the gas-phase protolysis SiCl4 + H2O → SiCl3OH + HCl; PBE0-D3(BJ)//ωB97X-D3(BJ) (remark: the same calculation in ωB97M-V missed its lab check on activation energies); activation enthalpy at 298 K (from separated reactants, singlet path) 80.7 kJ/mol
reaction Ru(CH2CHCHCH2)(PhEt)* → Ru(PhEt)* + CH2CHCHCH2* on Ru(0001) precovered with 7.5 H per nm², 1.59 nm² cell, PhEt: ethylbenzene; RPBE//rev-vdW-DF2 (remark: the barrier may be far too high, as the path may not begin at the reactant's lowest pose; DFT didn't follow the whole path); activation barrier from the adsorbed reactant 1.33 eV; energy of the transition state relative to the gas-phase reactant 1.09 eV; energy of the transition state less that on the clean surface, both relative to the gas 0.62 eV
amorphous In-Ga-Zn-O (In:Ga:Zn = 1:3:6), O atom (neighbours Zn at 2.01 Å (which has 4 O), Ga at 2.06 Å (5 O), Zn at 2.16 Å (5 O), In at 2.21 Å (6 O)), melt-quench model no. 4, without defects, 1 eV smearing, energy calibration from the experimental ZnO peak position; r²SCAN with half a core hole (remark: not checked against measurements; a learned potential made the glass); peak cross-section of the O K-edge absorption (1st of 3 peaks) 1.28 Mb; peak cross-section of the O K-edge absorption (2nd of 3 peaks) 1.06 Mb; peak cross-section of the O K-edge absorption (3rd of 3 peaks) 0.77 Mb
the reaction Al(CH3CH(CH2)CH3)3Cl* + RuCl(CO)3* → Al(CH3CH(CH2)CH3)2Cl* + Ru(CH3CH(CH2)CH3)Cl(CO)3* on Al-terminated RuAl(100); rev-vdW-DF2 (remark: this method puts whole depositions too far uphill); reaction energy (each species adsorbed separately) 0.35 eV
gaseous Ru(CO)(PMe3), name: carbonyl(trimethylphosphine)ruthenium; ωB97X-D3(BJ) (remark: a ground state's spin is unsure); zero-point energy 3.374 eV
zinc blende ZnO doped with 25% Sr on the cation sites, stress-free, Zn₃₆Sr₁₂O₄₈ SQS supercell, one configuration; DFT (r2SCAN) (remark: not checked against measurements); lattice constant a 4.762 Å
the gas-phase dissociation TaO2I → TaOI + O; PBE0-D3(BJ)//ωB97X-D3(BJ) (remark: not checked against measurements; a ground state's spin is unsure); bond dissociation energy at 0 K 6.82 eV
gas-phase adduct of PtCl₂(CO) with HI preceding oxidative addition to form PtHCl₂I(CO), singlet state; ωB97X-D3(BJ); I-H distance (bond that the reaction breaks) 1.62 Å; I-H Mayer bond order (bond that the reaction breaks) 0.95; Pt-I distance (bond that the reaction forms) 2.60 Å; Pt-I Mayer bond order (bond that the reaction forms) 0.53; Pt-H distance (bond that the reaction forms) 3.25 Å; Pt-H Mayer bond order (bond that the reaction forms) 0.00
gas-phase dissociative ionization e⁻ + InEt(hmds) → In(hmds) + C2H5⁺ + 2 e⁻, hmds: bis(trimethylsilyl)amido; B2GP-PLYP-D3(BJ)//ωB97X-D3(BJ) (remark: not checked against measurements); thermochemical threshold energy at 0 K 8.51 eV
Co interstitial in a-HfSiO₄, averaged over the lowest-energy site in each cell; PBEsol on r²SCAN geometries (remark: not checked against measurements; a learned potential made the glass; an electronic state is unsure); transition level above valence band (+3/+2) 0.42 eV
a-HfO₂ with an OH site density of 6.7 sites/nm², reaction Ru(tmm)(CO)3 → Ru(tmm)(CO)2* + CO (Ru(tmm)(CO)3 = tricarbonyl(trimethylenemethane)ruthenium) at a full inhibitor layer of acetic acid (bound by AcOH + OH* → C2H3O2* + H2O; 6.7 per nm²), A = 1.19 nm², P = 10 Pa; transition-state theory on r²SCAN+rVV10 (remark: not checked against measurements; a structure isn't fully relaxed; a surface atom is drawn up, over an unknown barrier; from a constrained structure, not a true saddle; one patch of a glass that a learned potential made; other bonds change too; with estimated vibrations); log10 of the prefactor of the reaction from the adsorbed state in s⁻¹ (250 °C) 13.2; log10 of the rate constant of the reaction from the adsorbed state in s⁻¹ (250 °C) -31.2
ZnTe (zinc telluride), Hf substituting for Zn (Hf_Zn); hybrid DFT (HSE06); highest stable charge 2 e; lowest stable charge -1 e
β-gallia, N-N pair (N_O–N_O), charge +1, spin 1/2, on the O site with 3 Ga at a mean 1.87 Å and the O site with 3 Ga at a mean 1.87 Å, about C2h symmetry, nucleus: Ga with 6 O at 1.91 to 2.12 Å, 4.35 Å from the atom with the most spin, mean of 4 alike; DD-PBE0 on HSE06 geometries (remark: this charge is never the stable one; the isotropic part lacks core polarization); isotropic ⁶⁹Ga hyperfine coupling a -3.12 MHz; axial ⁶⁹Ga hyperfine coupling b (A∥ = a + 2b) 0.17 MHz
Al(SiH₃)₂⁺ + SiH₃ dissociation channel of isolated Al(SiH₃)₃⁺; ωB97M-V//ωB97X-D3(BJ) (remark: not checked against measurements); dissociation energy at 0 K 0.85 eV
freestanding MoS₂ monolayer with adsorbed NH₂, intact molecule, surface coverage 0.72 nm^-2; ωB97M-V//r²SCAN+rVV10 (remark: not checked against measurements); adsorption energy (negative if bound) -0.17 eV
4-atom Mo cluster on α-cristobalite SiO₂(101) at 4.9 F nm⁻², lowest-energy 2D structure, lying flat; r²SCAN+rVV10 (remark: the flat form isn't level); shortest Mo-Mo distance within the cluster 2.17 Å; shortest distance to a surface F atom 2.19 Å; net Bader charge on the cluster 1.01 e; net Hirshfeld spin moment on the cluster 0.0 μB; adhesion energy against the free cluster frozen in this shape (positive if bound) 1.84 eV
GaF₃(011̄2) with one added GaF₃ unit, reaction Ga* + 3 F* + Hacac(g) → GaF2(acac)(g) + HF(g) at the added Ga atom (originally bonded to 6 F), 2.01 nm² surface cell; rev-vdW-DF2//r²SCAN+rVV10 (remark: r2SCAN+rVV10 missed its lab check on which materials etch); overall reaction energy per atom removed 1.25 eV
dissociation of an isolated VH₂ molecule into VH and H⁻ upon capture of a free electron; r²SCAN-D4//ωB97X-D3(BJ) (remark: not checked against measurements); thermochemical threshold energy at 0 K 1.72 eV
4H-carborundum, N-B pair (N_C–B_C), 4H polytype, charge +1, spin 1/2, on the hexagonal site of C and the quasi-cubic site of C, about C1 symmetry, nucleus: C with 4 Si at 1.88 to 1.93 Å, 3.06 Å from the atom with the most spin; r²SCAN on HSE06 geometries; net spin on the atom (in its Voronoi cell) 0.092 electrons
the gas-phase dissociative electron attachment e⁻ + [Cu(iPr-amd)]2 → Cu(iPr-amd)⁻ (rearranged) + Cu(iPr-amd), iPr-amd: N,N'-diisopropylacetamidinato; B2GP-PLYP-D3(BJ)//ωB97X-D3(BJ) (remark: not checked against measurements); thermochemical threshold energy at 0 K 3.68 eV
GaN (gallium mononitride), vacancy-Sc pair (V_N–Sc_Ga), total spin moment of 1 μB in the +2 charge state and 0 μB in the +1 charge state; HISS (remark: such barriers missed their lab check, and real ones can be far lower); classical capture barrier from the configuration-coordinate curves (electron capture at charge +2) 1.51 eV; Marcus capture barrier (electron capture at charge +2) 1.42 eV; classical capture barrier from the configuration-coordinate curves (hole capture at charge +1) 0.00 eV; Marcus capture barrier (hole capture at charge +1) 0.00 eV
amorphous In-Ga-Zn-O (In:Ga:Zn = 1:2:1), O atom (bonded to 1 In, 1 Ga and 2 Zn; 2.55 Å from the defect) at interstitial H (charge -1; as H on metal; nearest metals Zn at 1.7 Å, Ga at 1.9 Å, Ga at 2.5 Å, Ga at 2.8 Å and Zn at 3.1 Å); HSE06 on r²SCAN geometries (remark: such values missed their lab check; a learned potential made the glass; usually not the lowest form at this charge; includes a lasting rearrangement of the glass); quadrupole coupling C_Q of ¹⁷O 1.05 MHz
gaseous NbCl3, partial pressure 10 Pa in 100 Pa of N₂; unimolecular rate theory on ωB97M-V//PBE0-D3(BJ) (remark: this method missed its lab check on main-group rates); log10 of an upper bound on the total one-step unimolecular decomposition rate in s⁻¹ (100 °C) -44.1; log10 of an upper bound on the total one-step unimolecular decomposition rate in s⁻¹ (200 °C) -32.1; log10 of an upper bound on the total one-step unimolecular decomposition rate in s⁻¹ (300 °C) -24.3; log10 of an upper bound on the total one-step unimolecular decomposition rate in s⁻¹ (400 °C) -18.9
the fourth transition state in the aqueous cleavage of the Si-N bond of Si(NH2)2F-NHSiH3 (a cluster model of silicon nitride) by F⁻, 4 further explicit waters, etchant at 1 mol/L, associative path; at this point: H transfer; ωB97M-V/SMD//B3LYP-D4; Si-N Wiberg bond order (bond to the leaving group) 0.50; intrinsic atomic orbital charge on the central Si 1.82 e; intrinsic atomic orbital charge on the leaving N -1.04 e